Simulation summary

When a substitutional Re impurity at the Al site in sapphire (Al2O3) is calculated with r²SCAN, the minimum Re–O interatomic distance in charge state -2 is 2.16 Å and the rhenium displacement from the lattice site in the -2 charge state is 0.15 Å.